Hf₂TiAg in P4/mmm by DFT-r2SCAN => resistivity × MFP, worst axis 24.9 ×10⁻¹⁶ Ω m²
Sc₂RhSi₃ in P6₃/mmc by DFT-r2SCAN => resistivity × MFP, worst axis 31.4 ×10⁻¹⁶ Ω m²
Cr₂MnNi₉ in P4/mmm by DFT-r2SCAN => resistivity × MFP, worst axis 11.7 ×10⁻¹⁶ Ω m², spin polarization of the current 9 %
Ca4Co2NiC5 in C2/m by DFT-r2SCAN => resistivity × MFP, worst axis 665 ×10⁻¹⁶ Ω m²
MgRh₆SiP₃ in P-6m2 by DFT-r2SCAN => resistivity × MFP, worst axis 23.0 ×10⁻¹⁶ Ω m²
LaRhTl in P-62m by DFT-r2SCAN => resistivity × MFP, worst axis 23.2 ×10⁻¹⁶ Ω m²
YCu₃Zn in I4mm by DFT-r2SCAN => resistivity × MFP, worst axis 11.8 ×10⁻¹⁶ Ω m²
La₂Mg₂Co in P4/mmm by DFT-r2SCAN => resistivity × MFP, worst axis 21.5 ×10⁻¹⁶ Ω m², spin polarization of the current 0.0 %
ordered EuNi₂Ge₀.₅Si₁.₅ in P4mm by DFT-r2SCAN => resistivity × MFP, worst axis 17.8 ×10⁻¹⁶ Ω m²
CrAs₂ in C2/m by DFT-r2SCAN => resistivity × MFP, worst axis 65.8 ×10⁻¹⁶ Ω m²
TmNiB4 in Pbam by DFT-r2SCAN => resistivity × MFP, worst axis 34.6 ×10⁻¹⁶ Ω m²
Y₂PdZn₇ in P-4m2 by DFT-r2SCAN => resistivity × MFP, worst axis 16.8 ×10⁻¹⁶ Ω m²
Ba₂PdAl₄Si₃ in P-4m2 by DFT-r2SCAN => resistivity × MFP, worst axis 116 ×10⁻¹⁶ Ω m²
VFe₂Pd₆ in C2/m by DFT-r2SCAN => resistivity × MFP, worst axis 15.6 ×10⁻¹⁶ Ω m², spin polarization of the current 48 %
Cu4ZnGe in Cmcm by DFT-r2SCAN => resistivity × MFP, worst axis 15.3 ×10⁻¹⁶ Ω m²
CrMn₂SbN in P4/mmm by DFT-r2SCAN => resistivity × MFP, worst axis 140 ×10⁻¹⁶ Ω m²
perovskite CaIrO₃ by DFT-r2SCAN => resistivity × MFP, worst axis 41.8 ×10⁻¹⁶ Ω m², spin polarization of the current -98 %
La₃Au₃Si₂ in Cmcm by DFT-r2SCAN => resistivity × MFP, worst axis 54.4 ×10⁻¹⁶ Ω m²
Pd5PtAg6 in Immm by DFT-r2SCAN => resistivity × MFP, worst axis 15.2 ×10⁻¹⁶ Ω m²
FeRh₄Al₃ in P4/mmm by DFT-r2SCAN => resistivity × MFP, worst axis 47.9 ×10⁻¹⁶ Ω m²
Li4RhPdTl2 in P-4m2 by DFT-r2SCAN => resistivity × MFP, worst axis 13.6 ×10⁻¹⁶ Ω m²
BaLa4Mg5 in P4/mmm by DFT-r2SCAN => resistivity × MFP, worst axis 28.8 ×10⁻¹⁶ Ω m², spin polarization of the current 0.0 %
Zr₉Re₄B in P6₃/mmc by DFT-r2SCAN => resistivity × MFP, worst axis 42.4 ×10⁻¹⁶ Ω m²
Y₆Ni₂S in P2₁/c by DFT-r2SCAN => resistivity × MFP, worst axis 38.5 ×10⁻¹⁶ Ω m², spin polarization of the current -17 %
Sr2Pd5Cu2Bi in P4/mbm by DFT-r2SCAN => resistivity × MFP, worst axis 44.0 ×10⁻¹⁶ Ω m²
MnIBr₂ in Cm by r²SCAN+U+rVV10 => resistivity × MFP, worst axis 181 ×10⁻¹⁶ Ω m², spin polarization of the current 100 %
Ba₂ZnSi in P2₁/m by DFT-r2SCAN => resistivity × MFP, worst axis 133 ×10⁻¹⁶ Ω m²
LaYFe₂Si₂ in P4mm by DFT-r2SCAN => resistivity × MFP, worst axis 36.8 ×10⁻¹⁶ Ω m²
Ti2V2Zn in I4/mmm by DFT-r2SCAN => resistivity × MFP, worst axis 29.7 ×10⁻¹⁶ Ω m²
Ni2PtCu2Zn2 in C2/m by DFT-r2SCAN => resistivity × MFP, worst axis 10.1 ×10⁻¹⁶ Ω m²
Zr₄CoAl in P4/mcc by DFT-r2SCAN => resistivity × MFP, worst axis 23.9 ×10⁻¹⁶ Ω m²
Ba₂RhCu₃Sb₄ in P-4m2 by DFT-r2SCAN => resistivity × MFP, worst axis 80.9 ×10⁻¹⁶ Ω m²